Calculated properties

According to RPBE, L12 Rh$_{3}$Zr (space group Pm$\bar{3}$m) has a lattice parameter a of 3.981 angstrom. Experimentally, it has a = 3.928 Å (Cu3Au-type, zirconium-rich end of homogeneity range). According to rev-vdW-DF2, disodium peroxide (Na$_{2}$O$_{2}$) (space group P$\bar{6}$2m) has a lattice parameter a of 6.216 angstrom and a unit-cell parameter c of 4.467 angstrom. As measured, it has a = 6.22, c = 4.47 Å (hexagonal).